First-principles data

| crystal | system | method | remark | result |
|---|---|---|---|---|
| amorphous In-Ga-Zn oxide (In:Ga:Zn = 5:1:3) | O atom (bonded to 1 In and 2 Zn; to 2 In and 2 Zn without the defect; 1.67 Å from the defect) at interstitial H (charge +1; as a hydroxyl; nearest metals In at 2.5 Å, Ga at 2.5 Å, Zn at 2.9 Å, In at 2.9 Å and In at 3.1 Å) | r²SCAN | such values missed their lab check; a learned potential made the glass; includes a lasting rearrangement of the glass; the sign means little, as η is near 1 | C_Q(¹⁷O) 2.41 MHz; asymmetry ηQ of the quadrupole coupling tensor 0.91 |
| amorphous indium gallium zinc oxide with an atomic ratio of In:Ga:Zn = 2:1:3 | O atom (bonded to 2 Ga and 1 Zn; 3.25 Å from the defect) at interstitial H (charge -1; as a hydroxyl; nearest metals Zn at 2.4 Å, Ga at 2.4 Å, Zn at 2.4 Å, Zn at 2.7 Å and Ga at 3.1 Å) | r²SCAN | such values missed their lab check; a learned potential made the glass; it may ionize in a larger cell; metals trap two of the electrons, and in HSE06 such forms are almost never as stable as charge +1 | C_Q(¹⁷O) 4.52 MHz; asymmetry ηQ of the quadrupole coupling tensor 0.57 |
| amorphous In-Ga-Zn oxide (In:Ga:Zn = 1:4:1) | O atom (bonded to 1 In and 2 Ga; 3.01 Å from the defect) at an O vacancy holding two H (charge +2; as one H on metal and a hydroxyl; the missing O was bonded to 1 In, 1 Ga and 1 Zn; nearest metals Ga at 2.1 Å, Zn at 2.2 Å, In at 2.7 Å, Ga at 2.8 Å and Zn at 3.1 Å) | HSE06 on r²SCAN geometries | such values missed their lab check; a learned potential made the glass | C_Q(¹⁷O) 6.76 MHz |
| amorphous indium gallium zinc oxide with an atomic ratio of In:Ga:Zn = 1:1:4 | O atom (bonded to 1 In and 3 Zn; 3.95 Å from the defect) at interstitial H (charge +1; as a hydroxyl; nearest metals Zn at 2.3 Å, Ga at 2.6 Å, Ga at 2.7 Å, In at 2.9 Å and Zn at 2.9 Å) | LAK on r²SCAN geometries | such values missed their lab check; a learned potential made the glass | C_Q(¹⁷O) 2.55 MHz |
| amorphous indium gallium zinc oxide with an atomic ratio of In:Ga:Zn = 3:2:1 | O atom (bonded to 3 In and 1 Ga; 3.01 Å from the defect) at interstitial H (charge +1; as a hydroxyl; nearest metals In at 2.6 Å, In at 2.6 Å, Ga at 2.6 Å, Ga at 2.7 Å and In at 3.0 Å) | r²SCAN | such values missed their lab check; a learned potential made the glass | C_Q(¹⁷O) 3.14 MHz; asymmetry ηQ of the quadrupole coupling tensor 0.41 |
| non-crystalline In-Ga oxide of metal composition In:Ga = 1:5 | O atom (bonded to 1 In and 3 Ga at 1.87 to 2.60 Å), pristine structure from quench run 6 | r²SCAN with semicore states | such values missed their lab check; a learned potential made the glass | C_Q(¹⁷O) 5.33 MHz |
| amorphous indium gallium zinc oxide with an atomic ratio of In:Ga:Zn = 1:3:2 | O atom (bonded to 3 Ga; to 1 In and 2 Ga without the defect; 2.54 Å from the defect) at interstitial H (charge -1; as H on metal; nearest metals Ga at 1.8 Å, In at 1.9 Å, Ga at 3.1 Å, Ga at 3.3 Å and Ga at 3.3 Å) | r²SCAN | such values missed their lab check; a learned potential made the glass; usually not the lowest form at this charge; includes a lasting rearrangement of the glass | C_Q(¹⁷O) 3.54 MHz; asymmetry ηQ of the quadrupole coupling tensor 0.45 |
| low-density non-crystalline InGaZnO4 (mass density 5.24 g/cm³) | O atom (bonded to 1 In and 2 Ga; 3.37 Å from the defect) at interstitial H (charge +1; as a hydroxyl; nearest metals Ga at 2.4 Å, Ga at 2.6 Å, In at 2.8 Å, In at 3.1 Å and Zn at 3.3 Å) | r²SCAN | such values missed their lab check; a learned potential made the glass; includes a lasting rearrangement of the glass | C_Q(¹⁷O) 5.69 MHz; asymmetry ηQ of the quadrupole coupling tensor 0.29 |
| amorphous In-Ga-Zn oxide (In:Ga:Zn = 3:1:1) | O atom (bonded to 4 In; 3.26 Å from the defect) at interstitial H (charge +1; as a hydroxyl; nearest metals In at 2.6 Å, Ga at 2.7 Å, In at 2.7 Å, In at 2.9 Å and In at 3.0 Å) | r²SCAN | such values missed their lab check; a learned potential made the glass | C_Q(¹⁷O) 2.40 MHz; asymmetry ηQ of the quadrupole coupling tensor 0.56 |
| non-crystalline Ga-Zn oxide of metal composition Ga:Zn = 1:2 | O atom (bonded to 1 Ga and 2 Zn; 2.02 Å from the defect) at interstitial H (charge -1; as a hydroxyl; nearest metals Zn at 2.4 Å, Zn at 2.5 Å, Ga at 2.6 Å, Zn at 2.7 Å and Ga at 3.2 Å) | r²SCAN | such values missed their lab check; a learned potential made the glass; the structure isn't a minimum in HSE06; metals trap two of the electrons, and in HSE06 such forms are almost never as stable as charge +1; includes a lasting rearrangement of the glass | C_Q(¹⁷O) -4.18 MHz; asymmetry ηQ of the quadrupole coupling tensor 0.62 |
| amorphous indium gallium zinc oxide with an atomic ratio of In:Ga:Zn = 3:1:2 | O atom (bonded to 3 In and 1 Zn; 2.70 Å from the defect) at an O vacancy with one H 2.3 Å away (charge -1; as H on metal; the missing O was bonded to 3 In and 1 Ga; the metals nearest to the vacant site are Ga at 1.8 Å, In at 2.1 Å, In at 2.3 Å, In at 2.7 Å and Zn at 3.0 Å) | r²SCAN | such values missed their lab check; a learned potential made the glass; the structure isn't a minimum in HSE06; it may ionize in a larger cell; metals trap two of the electrons, and in HSE06 such forms are almost never as stable as charge +1 | C_Q(¹⁷O) 1.83 MHz; asymmetry ηQ of the quadrupole coupling tensor 0.53 |
| amorphous In-Zn oxide (In:Zn = 5:1) | O atom (bonded to 4 In; 2.77 Å from the defect) at interstitial H (charge -1; as H on metal; nearest metals In at 1.8 Å, In at 1.9 Å, In at 3.0 Å, In at 3.5 Å and Zn at 3.6 Å) | LAK on r²SCAN geometries | such values missed their lab check; a learned potential made the glass; usually not the lowest form at this charge | C_Q(¹⁷O) 1.46 MHz |
| amorphous Ga2O3 | O atom (bonded to 3 Ga; 2.99 Å from the defect) at interstitial H (charge -1; as a hydroxyl; nearest metals Ga at 2.4 Å, Ga at 2.6 Å, Ga at 2.6 Å, Ga at 2.7 Å and Ga at 2.8 Å) | HSE06 on r²SCAN geometries | such values missed their lab check; a learned potential made the glass; metals trap two of the electrons; includes a lasting rearrangement of the glass | C_Q(¹⁷O) 5.89 MHz |
| amorphous indium gallium zinc oxide with an atomic ratio of In:Ga:Zn = 1:1:2 | O atom (bonded to 1 In, 1 Ga and 1 Zn; 3.54 Å from the defect) at interstitial H (charge -1; as a hydroxyl; nearest metals Zn at 2.2 Å, In at 2.4 Å, Zn at 2.4 Å, Zn at 2.7 Å and Zn at 3.0 Å) | r²SCAN | such values missed their lab check; a learned potential made the glass; it may ionize in a larger cell; metals trap two of the electrons, and in HSE06 such forms are almost never as stable as charge +1 | C_Q(¹⁷O) 4.36 MHz; asymmetry ηQ of the quadrupole coupling tensor 0.66 |
| amorphous indium gallium zinc oxide with an atomic ratio of In:Ga:Zn = 10:1:1 | O atom (bonded to 3 In; 4.00 Å from the defect) at an O vacancy with one H 3.3 Å away (charge -1; as H on metal; the missing O was bonded to 2 Ga and 1 Zn; the metals nearest to the vacant site are Ga at 1.6 Å, In at 2.0 Å, Ga at 2.2 Å, Zn at 3.3 Å and In at 3.7 Å) | LAK on r²SCAN geometries | such values missed their lab check; a learned potential made the glass; it may ionize in a larger cell; metals trap two of the electrons, and in HSE06 such forms are almost never as stable as charge +1; includes a lasting rearrangement of the glass | C_Q(¹⁷O) 4.25 MHz |
| amorphous In-Ga oxide (In:Ga = 2:1) | O atom (bonded to 3 In; 1.90 Å from the defect) at interstitial H (charge -1; as a hydroxyl; nearest metals Ga at 2.5 Å, In at 2.7 Å, In at 2.8 Å, In at 3.0 Å and In at 3.1 Å) | r²SCAN | such values missed their lab check; a learned potential made the glass; it may ionize in a larger cell; metals trap two of the electrons, and in HSE06 such forms are almost never as stable as charge +1; includes a lasting rearrangement of the glass | C_Q(¹⁷O) 3.30 MHz; asymmetry ηQ of the quadrupole coupling tensor 0.34 |
| amorphous Ga-Zn oxide (Ga:Zn = 5:1) | O atom (bonded to 3 Ga; 2.50 Å from the defect) (the higher in coupling of 2 such) at an O vacancy holding two H (charge +2; as one H on metal and a hydroxyl; the missing O was bonded to 3 Ga; nearest metals Ga at 1.8 Å, Ga at 2.0 Å, Ga at 2.2 Å, Ga at 3.1 Å and Zn at 3.6 Å) | LAK on r²SCAN geometries | such values missed their lab check; a learned potential made the glass | C_Q(¹⁷O) 3.99 MHz |
| non-crystalline Ga-Zn oxide of metal composition Ga:Zn = 1:5 | O atom (bonded to 1 Ga and 2 Zn; 3.58 Å from the defect) at an O vacancy holding one H (charge +1; as H on metal; the missing O was bonded to 1 Ga and 2 Zn; nearest metals Zn at 1.7 Å, Zn at 1.8 Å, Ga at 2.9 Å, Zn at 3.0 Å and Zn at 3.5 Å) | HSE06 on r²SCAN geometries | such values missed their lab check; a learned potential made the glass | C_Q(¹⁷O) 4.93 MHz |
| amorphous In2O3 | O atom (bonded to 4 In; 3.64 Å from the defect) at interstitial H (charge -1; as a hydroxyl; nearest metals In at 2.4 Å, In at 2.5 Å, In at 2.7 Å, In at 2.9 Å and In at 2.9 Å) | HSE06 on r²SCAN geometries | such values missed their lab check; a learned potential made the glass; it may ionize in a larger cell; metals trap two of the electrons, and in HSE06 such forms are almost never as stable as charge +1; includes a lasting rearrangement of the glass | C_Q(¹⁷O) 1.40 MHz |
| non-crystalline Ga-Zn oxide of metal composition Ga:Zn = 1:1 | O atom (bonded to 1 Ga and 3 Zn; 3.20 Å from the defect) at an O vacancy holding two H (charge +2; as one H on metal and a hydroxyl; the missing O was bonded to 1 Ga and 2 Zn; nearest metals Ga at 1.7 Å, Zn at 2.1 Å, Zn at 2.1 Å, Zn at 2.9 Å and Zn at 3.8 Å) | LAK on r²SCAN geometries | such values missed their lab check; a learned potential made the glass | C_Q(¹⁷O) 1.37 MHz |
| amorphous indium gallium zinc oxide with an atomic ratio of In:Ga:Zn = 2:1:2 | O atom (bonded to 1 In and 3 Zn; 3.30 Å from the defect) at interstitial H (charge -1; as a hydroxyl; nearest metals Zn at 2.6 Å, In at 2.6 Å, In at 2.9 Å, In at 2.9 Å and In at 3.0 Å) | HSE06 on r²SCAN geometries | such values missed their lab check; a learned potential made the glass; it may ionize in a larger cell; metals trap two of the electrons, and in HSE06 such forms are almost never as stable as charge +1 | C_Q(¹⁷O) 1.56 MHz |
| non-crystalline In-Zn oxide of metal composition In:Zn = 1:1 | O atom (bonded to 2 In and 2 Zn at 1.94 to 2.16 Å), pristine structure from quench run 5 | r²SCAN with semicore states | such values missed their lab check; a learned potential made the glass | C_Q(¹⁷O) -2.49 MHz |
| non-crystalline In-Zn oxide of metal composition In:Zn = 1:2 | O atom (bonded to 2 In and 2 Zn; 3.09 Å from the defect) at an O vacancy (charge +2; the missing O was bonded to 4 Zn; nearest metals Zn at 2.0 Å, Zn at 2.1 Å, Zn at 2.3 Å, Zn at 2.5 Å and Zn at 3.5 Å) | r²SCAN | such values missed their lab check; a learned potential made the glass; includes a lasting rearrangement of the glass | C_Q(¹⁷O) -2.48 MHz; asymmetry ηQ of the quadrupole coupling tensor 0.35 |
| non-crystalline Ga-Zn oxide of metal composition Ga:Zn = 2:1 | O atom (bonded to 3 Ga; 3.22 Å from the defect) at an O vacancy with two H 3.4 and 5.8 Å away (charge +2; as one H on metal and a hydroxyl; the missing O was bonded to 2 Ga and 1 Zn; the metals nearest to the vacant site are Ga at 1.7 Å, Ga at 2.0 Å, Zn at 2.2 Å, Ga at 3.3 Å and Zn at 3.4 Å) | LAK on r²SCAN geometries | such values missed their lab check; a learned potential made the glass; includes a lasting rearrangement of the glass | C_Q(¹⁷O) 5.70 MHz |